At the r2SCAN level, ZnHfRuO$_{6}$ (Pnc2) (remark: the magnetic order is undecided) shows a maximum on-site magnetic moment of 1.26 μB, a magnetisation μ$_{0M}$ of 0.23 T, a magnitude of the spin polarization at the Fermi level of 100 % and a min(E$_{non}$-FM) − E$_{FM}$ of 4 meV per magnetic atom.
According to r2SCAN+rVV10, Mn3AgAsTe2 (Imm2, No. 44) (remark: the magnetic order is undecided) has a maximum on-site magnetic moment of 4.34 μB, a magnetisation μ$_{0M}$ of 0.00 T and a min(E$_{non}$-FM) − E$_{FM}$ of -291 meV per magnetic atom.
At the r2SCAN level, Mg2InRuO6 (R3) shows a maximum on-site magnetic moment of 1.59 μB, a magnetisation μ$_{0M}$ of 0.00 T and a min(E$_{non}$-FM) − E$_{FM}$ of -17 meV per magnetic atom.
At the r2SCAN+U level, BaMnTaO$_{5}$ (C2/m) shows a maximum on-site magnetic moment of 3.27 μB, a magnetisation μ$_{0M}$ of 0.00 T and a min(E$_{non}$-FM) − E$_{FM}$ of -14 meV per magnetic atom.
At the r2SCAN level, Ti2FeRh4AlB2 (P4/mbm) (remark: the magnetic order is undecided) shows a maximum on-site magnetic moment of 0.89 μB, a magnetisation μ$_{0M}$ of 0.03 T, a magnitude of the spin polarization at the Fermi level of 32 % and a min(E$_{non}$-FM) − E$_{FM}$ of 2.4 meV per magnetic atom.
According to r2SCAN, MgCrC (Pbcm) has a maximum on-site magnetic moment of 1.28 μB, a magnetisation μ$_{0M}$ of 0.00 T, a magnitude of the spin polarization at the Fermi level of 0.00 % and a min(E$_{non}$-FM) − E$_{FM}$ of -6 meV per magnetic atom.
According to r2SCAN, Sc6MnNi (Aea2) has a maximum on-site magnetic moment of 3.46 μB, a magnetisation μ$_{0M}$ of 0.00 T, a magnitude of the spin polarization at the Fermi level of 0.00 % and a min(E$_{non}$-FM) − E$_{FM}$ of -28 meV per magnetic atom.
At the r2SCAN level, Fe8P (P63/mmc) shows a maximum on-site magnetic moment of 2.83 μB, a magnetisation μ$_{0M}$ of 2.27 T, a magnitude of the spin polarization at the Fermi level of 36 % and a min(E$_{non}$-FM) − E$_{FM}$ of 31 meV per magnetic atom.